compound, symmetry, functional, remark, result
Cs-K-Sn compound Cs3KSn, I-43m, DFT-r2SCAN, the magnetic order is undecided, maximum local magnetic moment 0.03 μ_B; spontaneous magnetization 0.01 T; abs((N_↑ − N_↓)/(N_↑ + N_↓)) at E_F 27 %
cobalt(IV) oxide, Pnnm, DFT-r2SCAN, -, maximum local magnetic moment 0.55 μ_B; spontaneous magnetization 0.46 T; abs((N_↑ − N_↓)/(N_↑ + N_↓)) at E_F 100 %; energy advantage of parallel spin alignment over the best alternative arrangement 77 meV per magnetic atom